DFT results

## a-InGaO (In:Ga = 1:5), O atom (neighbours Ga at 1.88 Å (which has 5 O), Ga at 1.90 Å (5 O), Ga at 1.97 Å (4 O); 2.43 Å from the defect) at interstitial H (charge -1; as H on metal; nearest metals Ga at 1.6 Å, Ga at 1.7 Å, Ga at 2.7 Å, Ga at 3.1 Å and Ga at 3.1 Å)
HSE06 ΔSCF on r²SCAN geometries results
remark: not checked against measurements; a learned potential made the glass; usually not the lowest form at this charge; without the cell's charged background, about 0.2 eV higher per unit of positive charge
O 1s BE shift vs. mean O BE of the defect-free film: -0.01 eV

## ordered Hf0.5Zr0.5O2 (#7), C-Sc pair (C_O–Sc_Hf), polar orthorhombic phase, Hf and Zr in alternate (001) planes, charge +1, on the O site with 2 Hf at 2.04 to 2.13 Å and 1 Zr at 2.17 Å, atom: O with 1 C at 1.44 Å, 1 Sc at 2.14 Å and 2 Zr at 2.15 to 2.49 Å, 1.4 Å from the defect
HSE06 ΔSCF on r²SCAN geometries results
remark: such values missed their lab check; the ground state's spin is unsure
O 1s core-level shift relative to the same site in the perfect crystal: 1.73 eV
O 1s BE shift referenced to the mean over O sites in the pristine host: 1.49 eV